Calculated properties

Crystal, Symmetry, Case, Theory, Remark, Result, observed
La6RhO12, R-3, -, Boltzmann equation in the hybrid HSE06, without scattering by spins, max-to-min anisotropy ratio of the phonon thermal conductivity at 300 K from HSE06 BTE calculations 1.23; lowest principal lattice thermal conductivity (LTC) at 300 K from an HSE06 phonon BTE calculation 2.26 W/(m·K); average lattice thermal conductivity at 300 K (HSE06) 2.43 W/(m·K), -
TiSn2SiO6, R3m, -, "HSE06, of the electrons alone, at long wavelengths", -, birefringence 0.065; refractive index n 2.484, -
ZrCaO3, "R-3, no. 148", -, r2SCAN, -, E_f -3.58 eV/atom, ZrCaO3 (Pnma): formation enthalpy = -1765.2 kJ/mol (298 K)
X2-Sc2SiO5, "C2/c, no. 15", -, r2SCAN, -, bulk modulus K 134 GPa, -
PdBi2O4, "P4/ncc, no. 130", "gap: HSE06, wavelength: 193, period: 100, width: 30, height: 150", "PBEsol with the gap of HSE06, with independent particles", -, film RI at 193 nm 2.78; extinction coefficient k of the film at 193 nm 1.70, -
HfS2O8, "P-3m1, no. 164", -, HSE06, -, HSE06 mean in-plane hole mass 7.27 m_0, -
SrBa2C6F5, "P-6m2, no. 187", -, r2SCAN, -, volumetric mass density 4.75 g cm⁻³; cohesive energy of the solid 6.25 eV/atom; total density of states (TDOS) at E_F 0.121 per eV per atom, -
SnGe2O6, "P-31m, no. 162", temperature: 300, "Boltzmann equation in PET-MAD, on a structure that the potential relaxed and DFT didn't", -, "mean LTC at 300 K (phonon Boltzmann equation, machine-learned force field) 28.94 W/(m·K); κ_L along the highest-κ_L direction (BTE, MLIP, 300 K) 29.79 W/(m·K); MLIP-BTE phonon thermal conductivity at 300 K, minimised over all directions 28.51 W/(m·K); κ_ph anisotropy ratio (max/min, 300 K, MLFF + BTE) 1.04; direction-averaged LTC in the isotopically pure limit at 300 K (MLP-based phonon BTE) 30.14 W/(m·K); mode-averaged relative phonon linewidth ⟨Γ/ω⟩ (MLFF + BTE, 300 K) 0.84 %", -